Calculated properties

rev-vdW-DF2 gives CN(ads) on Ru(101̄5) a shortest bond from adsorbate C to surface Ru of 2.06 Å, a shortest bond from adsorbate N to surface Ru of 2.06 Å and a C-N bond length within the adsorbate of 1.31 Å.